Calculated properties

Calculations on Sc2RuGe2 [#12] with DFT-r2SCAN yield an imaginary part of the dielectric constant due to interband transitions at 0.5 eV of 30, an imaginary part of the dielectric constant due to interband transitions at 0.75 eV of 35, an imaginary part of the dielectric constant due to interband transitions at 1 eV of 30, an imaginary part of the dielectric constant due to interband transitions at 1.25 eV of 25, an imaginary part of the dielectric constant due to interband transitions at 1.5 eV of 21 and an imaginary part of the dielectric constant due to interband transitions at 2 eV of 16.
With DFT-r2SCAN, we obtain for ScMgPdIn [#216] a density of states at the Fermi level of 0.54 per eV per atom.
Calculations on HfTaNb2C4 [#10] with DFT-r2SCAN yield a heat of formation of -0.8 eV atom⁻¹.
Calculations on C8H12Cl2N4Zn [#2] with r2SCAN+rVV10 yield a m*_DOS (electrons) of 4.2 m_e, an effective density of states at the conduction band edge at 300 K of 2.2e+20 per cm³, a ΔE to next CB of 0.25 eV, a hole effective mass mp* of 6.9 m_e, a hole DOS effective mass of 8.1 m_e and an effective valence band density of states (300 K) of 5.8e+20 per cm³.